compound  space group  method  remark  formation enthalpy [eV atom⁻¹]
V2MoSe2Te4  P3m1  rev-vdW-DF2  -  -0.38
TiSnS2Se2  C2/m  LDA  -  -0.89
NbWPtCu  Pmm2  HSE06  doubtful: it includes the strain energy of another functional's geometry  -0.10
ordered FeCu2In0.5Ga0.5  P4/mmm  PBEsol  -  0.12
Cs3H2F  Immm  PBEsol+D3  -  -1.05
ordered BaMg0.25Zn0.75Ge  Imm2  AM05  -  -0.47
lead zinc tungstate  I4/m  GAM  -  -1.33
SrZnGe2O6  R-3  MACE-MPA-0 (machine-learned potential)  -  -2.04
MgHg4Zn2Te7  Imm2  vdW-DF2  doubtful: it includes the strain energy of another functional's geometry  -0.20
YNi2P2  Fddd  r2SCAN  -  -1.01
Na4SnP2  R-3m  MACE-MPA-0 (machine-learned potential)  -  -0.22
Ir2PtNi  P4/mmm  RPA@r2SCAN  -  0.09
CdPb3S2SeTe  I4mm  revTPSS  doubtful: it includes the strain energy of another functional's geometry  -0.46
LiMgPtSb  F-43m  PBEsol  -  -0.62
WFeRu6  P4/mmm  PBEsol  not the ground state  0.09
Zr3Mn2Cu  Cmmm  PET-OMat-S (machine-learned potential)  -  -0.10
Y2ScCu9  R-3m  SevenNet-0 (machine-learned potential)  -  -0.19
Zr3SSe3Te2  P3m1  HSE06+D3(BJ)  doubtful: it includes the strain energy of another functional's geometry  -1.40
InSnPS6  R3  PBEsol+D3(BJ)  doubtful: it includes the strain energy of another functional's geometry  -0.42
Rb2MnI6  Fm-3m  HSE06  doubtful: it includes the strain energy of another functional's geometry  -1.02
Zr4TaC4  I4/m  LDA  doubtful: it includes the strain energy of another functional's geometry  -0.84
Ta2Nb3Pd  Cmmm  PBEsol  -  -0.09
CsPbCoH6  Cm  LDA  doubtful: it includes the strain energy of another functional's geometry  -0.25
Mn4NiIn5  P4/mmm  PET-OMat-S (machine-learned potential)  -  0.13